First-principles data

## orthorhombic In5Ga3P3As5 (Pmm2), neutral As antisite on the In site (next to 2 As and 2 P), 32-atom cell, from the pure elements
DFT-r2SCAN results
energy of formation: 2.12 eV

## trigonal Hf3Zr2SSe9 (P3m1), neutral Hf antisite on the Zr site (site 2 of 2), 45-atom cell, from the pure elements
rVV10 results
energy of formation: 0.11 eV

## In2GaN3 (P-4m2), neutral In vacancy (site 2 of 3), 48-atom cell, from the pure elements
N12 results
remark: doubtful: it includes the strain energy of another functional's geometry
energy of formation: 5.53 eV

## hexagonal Ca-Co-In-Sn compound Ca3CoIn3Sn2 (P-62m), neutral In antisite on the Ca site, 27-atom cell, from the pure elements
PET-OMAD-S (machine-learned potential) results
energy of formation: 1.05 eV

## monoclinic titanium tungsten germanide Ti4WGe3 (C2/c), neutral Ge vacancy (next to 8 Ti and 2 W), 32-atom cell, from the pure elements
DFT-PBEsol results
remark: doubtful: it relaxed to a cell whose proportions differ from the given one's by over 8%
energy of formation: 3.91 eV

## monoclinic strontium palladium silicide Sr3Pd7Si2 (C2/m), neutral Sr interstitial, 36-atom cell, from the pure elements
PET-OMat-S (machine-learned potential) results
energy of formation: 3.91 eV

## monoclinic scandium copper gallium oxide ScCu4Ga3O8 (P2/m), neutral O vacancy (site 3 of 4), 32-atom cell, from the pure elements
r²SCAN+rVV10 results
remark: doubtful: it includes the strain energy of another functional's geometry
energy of formation: 5.43 eV

## Si (P2221), neutral H interstitial, 72-atom cell, from the pure elements
DFT-PBEsol results
energy of formation: 1.26 eV

## monoclinic La-Ni-Au compound La3Ni8Au (Cm), neutral La vacancy (next to 4 La and 12 Ni), 36-atom cell, from the pure elements
DFT-r2SCAN results
energy of formation: 1.27 eV

## In7P3As3Sb (Imm2), neutral In vacancy (site 5 of 7), 28-atom cell, from the pure elements
DFT (LDA) results
remark: doubtful: it includes the strain energy of another functional's geometry
energy of formation: 4.07 eV

## tetragonal copper zinc gallium telluride Cu2ZnGaTe4 (I-42m), neutral Cu antisite on the Zn site, 32-atom cell, from the pure elements
MACE-MPA-0 (machine-learned potential) results
energy of formation: 0.87 eV

## hexagonal strontium rhodium arsenide SrRhAs (P6_3/mmc), neutral Sr interstitial, 24-atom cell, from the pure elements
DFT-HSE06 results
remark: doubtful: it includes the strain energy of another functional's geometry
energy of formation: 2.41 eV

## SrLaCoH6 (F-43m), neutral Co vacancy, 36-atom cell, from the pure elements
rev-vdW-DF2 results
remark: doubtful: it includes the strain energy of another functional's geometry
energy of formation: 0.82 eV

## hexagonal Ta2Se3Te (P-6m2), neutral O interstitial defect, 36-atom cell, from the pure elements
rev-vdW-DF2 results
remark: doubtful: the cells may differ in a second way, such as a distortion that only some of them made, so their differences needn't come from the stated change
energy of formation: -2.63 eV

## hexagonal rubidium potassium arsenide Rb2KAs (P6_3/mmc), neutral H interstitial defect, 32-atom cell, from the pure elements
DFT-r2SCAN results
energy of formation: 0.30 eV

## tetragonal barium tin germanide BaSn2Ge2 (I4/mmm), neutral C interstitial defect, 25-atom cell, from the pure elements
r²SCAN+SOC results
remark: doubtful: it includes the strain energy of another functional's geometry
energy of formation: 2.25 eV

## tetragonal Y-Sc-Rh-Pt compound YScRhPt (P4mm), neutral Pt vacancy, 32-atom cell, from the pure elements
DFT-r2SCAN results
energy of formation: 2.19 eV

## monoclinic aluminum oxide Al2O3 (Pm), neutral Al vacancy (site 5 of 6), 30-atom cell, Al-rich
LAK results
remark: doubtful: it includes the strain energy of another functional's geometry
energy of formation: 11.85 eV

## orthorhombic rubidium terbium cadmium telluride RbTbCdTe3 (Cmcm), neutral Te vacancy (4-fold site), 36-atom cell, from the pure elements
PET-OMat-S (machine-learned potential) results
remark: not the ground state
energy of formation: 1.92 eV

## tetragonal Hg7STe6 (I-4m2), neutral Hg antisite on the Te site (site 3 of 3), 28-atom cell, from the pure elements
SCAN+rVV10 results
remark: doubtful: it includes the strain energy of another functional's geometry
energy of formation: 1.56 eV

## CrPd4Au4 (I4/mmm), neutral B interstitial, 27-atom cell, from the pure elements
DFT-PBEsol results
remark: not the ground state; doubtful
energy of formation: -0.29 eV

## triclinic titanium tin platinum selenide TiSn2PtSe8 (P1), neutral Sn vacancy (site 2 of 2), 24-atom cell, from the pure elements
rVV10 results
energy of formation: 1.89 eV

## cubic Ni-Au compound NiAu7 (Fm-3m), neutral Au vacancy (next to 12 Au), 32-atom cell, Ni-rich
MACE-MPA-0 (machine-learned potential) results
energy of formation: 0.38 eV

## triclinic K2N2O5 (P1), neutral O vacancy (site 5 of 5), 54-atom cell, from the pure elements
DFT-PBEsol results
energy of formation: 2.98 eV